Simulation summary

formula  system  functional  remark  binding energy of F relative to an interstitial F 6.6 Å into the Si0.5Ge0.5, EF at the VBM of Si0.5Ge0.5 (positive = bound) [eV]  binding energy (positive if bound) relative to interstitial F 6.6 Å into the Si0.5Ge0.5, Fermi level at mid-gap of Si0.5Ge0.5 [eV]  binding energy (bound if positive) versus interstitial F at a depth of 6.6 Å in Si0.5Ge0.5, Fermi energy at the CBM of Si0.5Ge0.5 [eV]
Si dangling bond (backed by two Si and one Ge) with added F near the interface of HfO2/SiO2 on Si0.5Ge0.5(001) strained to Si  0.6 Å into Si0.5Ge0.5 from interface 4, the lower-side (001) Si0.5Ge0.5–SiO2 interface  HSE06  one site in one model; the site was built around H, so may be tight; a lower structure may be missing; not checked against measurements  2.46  2.69  1.95